First-principles data

Calculations on a C atom (bonded to H, 2 C and Mo, and to Mo of the surface; C-C 1.43 to 1.48 Å, C-Mo 2.24 Å, C-surface Mo 2.32 Å) of intact adsorbed Mo(C6H6)2 on bare Mo(110) surface (adsorbate coverage of 0.89 per nm²) with r²SCAN ΔSCF on r²SCAN+rVV10 geometries (remark: not checked against measurements; partly dissociated, with a bond stretched by over 18%; at best metastable, as a reacted form is lower) yield a core-level C 1s binding-energy shift (relative to C bonded to H, 2 C and Mo in gaseous Mo(C6H6)2, after adding the adsorbate-free surface's work function) of -0.63 eV, an initial-state part of the C 1s shift (relative to C bonded to H, 2 C and Mo in gaseous Mo(C6H6)2, after adding the adsorbate-free surface's work function) of 1.95 eV and a final-state (screening) part of the C 1s shift (relative to C bonded to H, 2 C and Mo in gaseous Mo(C6H6)2, after adding the adsorbate-free surface's work function) of -2.58 eV. With HSE, we obtain for O-deficient Sn-doped monoclinic HfO₂ (P21/c), 3.12% of cations replaced by Sn and 3.12% of O sites vacant without charge compensation (fully relaxed, single Hf₃₁SnO₆₂ SQS) (remark: not checked against measurements) a one third of the trace of the static dielectric tensor at fixed strain of 17.4, a mean electronic dielectric constant of 4.46, a lowest principal static dielectric constant at constant strain of 14.8, an ε_2^S (static, ε_1^S ≤ ε_2^S ≤ ε_3^S, principal values) of 18.0 and a largest principal static dielectric constant at fixed strain of 19.3.